Simulation summary

Crystal  Functional  Remark  Electron barrier [eV]  Hole barrier [eV]
ZrRh3 contact on GaP(110)  r2SCAN with HSE06 band edges  this method failed its lab check  0.96  1.28
MoAl5 contact on Si(111)  r2SCAN with HSE06 band edges  this method failed its lab check  0.55  0.57